Crystal; Symmetry; Functional; Remark; Result
BaCuO5Pr2; P4/mbm; DFT-r2SCAN; "4f levels left out; 4f moments left out"; "band gap pressure coefficient 5.5 meV/GPa; calculated slope of E_g versus the natural logarithm of volume -0.72 eV; calculated direct-gap volume deformation potential a_V 1.22 eV; logarithmic derivative of the magnetic moment with respect to volume 0.10; bulk modulus B 131 GPa"
Cr4MgS8; R3m; DFT-r2SCAN; -; "Cr 3d PDOS per atom integrated over occupied states 4.7; normalized first moment of the occupied Cr 3d projected density of states about E_F -2.32 eV; S 3p PDOS per atom integrated over occupied states 4.7; normalized first moment of the occupied S 3p projected density of states about E_F -2.92 eV"
C10H11NO4; P-1; r2SCAN+rVV10; -; electron effective mass 3.00 mₑ
Sc2GeN; R-3m; DFT-r2SCAN; -; "C11 241 GPa; C12 68.4 GPa; C13 76.8 GPa; C33 245 GPa; C44 83.5 GPa; C14 23.4 GPa"
Ca3Mg2Fe(CO3)6; P-1; r2SCAN+U; -; "mean Bader charge on calcium atoms 1.67 e; mean Bader charge on magnesium atoms 1.78 e; mean Bader charge on iron atoms 1.56 e; mean Bader charge on carbon atoms 2.38 e; mean Bader charge on oxygen atoms -1.36 e"
O12Se3Y2; R-3c; DFT-r2SCAN; -; "minimum Se–O interatomic distance 1.63 Å; minimum Y–O interatomic distance 2.22 Å"
AuC2STa4; P-6m2; DFT-r2SCAN; -; "volume-normalised absorption cross-section of a small spherical particle in water over 400–700 nm 16 μm²/μm³; volume-normalised absorption cross-section of a small spherical particle in water over 700–1350 nm 3.6 μm²/μm³"
IrMg2Zn; Cmcm; DFT-r2SCAN; -; "volume-normalised absorption cross-section of a small spherical particle in water over 400–700 nm 17 μm²/μm³; volume-normalised absorption cross-section of a small spherical particle in water over 700–1350 nm 6.6 μm²/μm³"
Li4AlNbO6; C2; r2SCAN with spin–orbit coupling; -; SOC-corrected r2SCAN band gap 4.24 eV
AuLa3N; P4/mbm; r2SCAN+rVV10; -; "interband imaginary permittivity ε″ at 0.5 eV 70; interband imaginary permittivity ε″ at 0.75 eV 39; interband imaginary permittivity ε″ at 1 eV 25; interband imaginary permittivity ε″ at 1.25 eV 22; interband imaginary permittivity ε″ at 1.5 eV 16; interband imaginary permittivity ε″ at 2 eV 12"
CuAu8Al2; P-1; DFT-r2SCAN; -; enthalpy of formation -0.17 eV/atom
La2O5Zn2; Pnma; DFT-r2SCAN; -; "electron density-of-states effective mass 0.47 mₑ; CB effective density of states at room temperature 8e+18 cm^-3; energy difference between the first and second conduction bands 0.52 eV; effective hole mass 0.95 mₑ; valence-band density-of-states effective mass 2.2 mₑ; VB effective density of states at room temperature 8e+19 cm^-3"
Ca6Au2Sn7; C2/m; DFT-r2SCAN; -; density of states at the Fermi level 0.27 per eV per atom
Br5C2Ce4; Immm; DFT-HSE06; -; calculated band-gap energy 0.00 eV
AlGaTiZn; Pmmm; DFT-r2SCAN; -; "mean Ti Bader volume 11.3 Å^3; mean Zn Bader volume 16.2 Å^3; mean Ga Bader volume 18.7 Å^3; mean Al Bader volume 13.2 Å^3"
MnS4TiZn; Imma; DFT-r2SCAN; -; density of states at the Fermi level 0.28 per eV per atom
ScNi9Al2; P4/mmm; DFT-r2SCAN; -; "Re(ε) at 633 nm -9.4; imaginary part of the dielectric constant at a wavelength of 633 nm 30"
K2O3Zn2; C2/m; DFT-r2SCAN; -; "E_hull 6 meV/atom; cohesive energy E_c 3.42 eV/atom; ρ 4.05 g/cm3"
Cs2IrCl4F2; C2/m; r2SCAN+rVV10; -; magnetic moment 0.00 μB/atom
La3Mg4Pd4; Immm; DFT-r2SCAN; -; "plasma frequency ω_p 3.26 eV; r.m.s. Fermi speed 4.10 ×10⁵ m/s; ρ_0λ product 20.1 ×10⁻¹⁶ Ω m²; minimum plasma frequency 2.87 eV; maximum plasma energy ħω_p 3.69 eV; resistivity scaling figure of merit ρλ for the best axis 16.5 ×10⁻¹⁶ Ω m²"
Ge2HoRh2; I4/mmm; DFT-r2SCAN; -; "minimum Rh–Ge interatomic distance 2.44 Å; minimum Ho–Ge interatomic distance 3.15 Å"
Ni3PdSi4Y2; P-4m2; DFT-r2SCAN; -; "interband imaginary permittivity ε″ at 3 eV 11; interband imaginary permittivity ε″ at 5 eV 7.9"
Cl15MnPa6; Fmm2; r2SCAN+U+rVV10 shifted to the HSE06 gap; -; "n_a(589 nm) 2.28; RI at 589 nm (along b) 2.20; real part of the refractive index for E ∥ c at 589 nm 2.20"
Mn5Fe; C2/m; DFT-r2SCAN; -; "C11 143 GPa; C12 88.3 GPa; C13 31.6 GPa; C22 128 GPa; C23 77.0 GPa; C33 153 GPa"
Mn4Ta5Ti; P4/mmm; DFT-r2SCAN; -; "shear modulus μ 111 GPa; Young modulus 286 GPa; Poisson's ratio ν 0.29; ρ 13.2 g/cm3; bulk modulus B 224 GPa; universal anisotropy factor A_U 0.32"
Au2CuSc3; P4/mmm; DFT-r2SCAN; -; "Re(ε) at 633 nm -3.3; imaginary part of the dielectric constant at a wavelength of 633 nm 6.3"
Mn4MoTa5; P4/mmm; DFT-r2SCAN; -; "Ta 5d partial density of states at the Fermi level per eV per Ta atom 0.22; Mo 4d partial density of states at the Fermi level per eV per Mo atom 1.46; Mn 3d partial density of states at the Fermi level per eV per Mn atom 0.49"
Na2InSn2Cl7; Imm2; r2SCAN+rVV10; -; "electron density-of-states effective mass 1.4 mₑ; CB effective density of states at room temperature 4e+19 cm^-3; energy difference between the first and second conduction bands 0.13 eV; effective hole mass 0.48 mₑ; valence-band density-of-states effective mass 1.1 mₑ; VB effective density of states at room temperature 2.9e+19 cm^-3"
CrIr2Mn; P4/mmm; DFT-r2SCAN; -; density of states at the Fermi level 0.76 per eV per atom
Ag3AuBa2In4; P-4m2; DFT-r2SCAN; -; ρ 7.75 g/cm3
BaHo4Si5O17; P21/m; DFT-r2SCAN; -; energy separation ΔE to the next valence band 0.00 eV
Cl6NaOsTl; C2; r2SCAN+rVV10; -; mean Os spin magnetic moment including the spin polarization it induces 2 Bohr magnetons